t-HfO2:Y (P42/nmc) with 6.25% Y on the cation sublattice and 1.56% charge-compensating V_O on the O sublattice, on a (111) polar-phase template at +3% epitaxial strain, in its own energetically favored orientation, one Hf30Y2O63 quasirandom configuration by DFT-r2SCAN (remark: not checked against measurements; the tetragonal cell is distorted, and is tetragonal only on average) → orientationally averaged ε∞ 4.59